{"compound": "InBr", "space_group": "I41/amd", "method": "r2SCAN+rVV10", "mean Bader charge (In) [e]": 0.69, "mean Bader charge (Br) [e]": -0.69}
{"compound": "Cl6 Cu1 I1 Rb1", "space_group": "C2", "method": "r2SCAN+rVV10", "volume [Å³ per atom]": 30.4}
{"compound": "Cl7 In2 Mn2 Tl1", "space_group": "C2/m", "method": "r2SCAN+U+rVV10", "net moment [μB per atom]": 0.00}
{"compound": "Sn3 Ti13", "space_group": "Pm", "method": "DFT-r2SCAN", "states at Fermi level with spin-orbit coupling [per eV per atom]": 0.79}
{"compound": "Mo2 Nb1 Ti1", "space_group": "P4/mmm", "method": "DFT-r2SCAN", "quadrupole coupling size (Nb) [MHz]": 8.94, "highest NQR line (Nb) [MHz]": 1.49, "field gradient Vzz (Mo) [×10²¹ V/m²]": -1.55, "field gradient's asymmetry (Mo)": 0.60, "quadrupole coupling size (Mo) [MHz]": 0.827, "highest NQR line (Mo) [MHz]": 0.234}
{"compound": "Au1 Sb1 Se1", "space_group": "C2/c", "method": "r2SCAN+rVV10", "elastic constant (C46) [GPa]": -0.8}
{"compound": "Er1 F4 Tl1", "space_group": "Cmcm", "method": "DFT-r2SCAN", "nearest neighbours (Er–F) [Å]": 2.12, "nearest neighbours (Tl–F) [Å]": 2.83}
{"compound": "Cd1 K2 O10 Se2", "space_group": "P-1", "method": "DFT-r2SCAN", "calculated band gap [eV]": 2.39}
{"compound": "K2 O3 Th1", "space_group": "C2/m", "method": "DFT-r2SCAN", "mean Bader basin volume (K) [Å³]": 19.9, "mean Bader basin volume (Th) [Å³]": 18.9, "mean Bader basin volume (O) [Å³]": 17.6}
{"compound": "F2 Fe2 O12 P3 Sr2", "space_group": "P-1", "method": "DFT-HSE06", "calculated band gap [eV]": 0.73}
{"compound": "C3HO6Tb", "space_group": "Pnma", "method": "r2SCAN+rVV10", "density [g/cm³]": 4.04}
{"compound": "Au2 Sn1 Sr1", "space_group": "Pnma", "method": "DFT-r2SCAN", "interband ε2 (3 eV)": 11, "interband ε2 (5 eV)": 4.9}
{"compound": "Au8 Pd1 Zn2", "space_group": "C2/m", "method": "DFT-r2SCAN", "field gradient Vzz (Pd) [×10²¹ V/m²]": 0.87, "field gradient's asymmetry (Pd)": 0.75, "quadrupole coupling size (Pd) [MHz]": 13.9, "highest NQR line (Pd) [MHz]": 3.82, "field gradient Vzz (Zn) [×10²¹ V/m²]": 1.69, "field gradient's asymmetry (Zn)": 0.91}
{"compound": "As1 In1 O3", "space_group": "Pnma", "method": "DFT-r2SCAN", "volume [Å³ per atom]": 12.5}
{"compound": "As2 Cd2 Ce1 La1 O2", "space_group": "P4mm", "method": "DFT-r2SCAN", "volume [Å³ per atom]": 20.5}
{"compound": "Au3 Ba6 N2", "space_group": "I4/mmm", "method": "DFT-r2SCAN", "reflectance (450 nm) [%]": 17, "reflectance (550 nm) [%]": 31, "reflectance (633 nm) [%]": 29, "reflectance (650 nm) [%]": 31}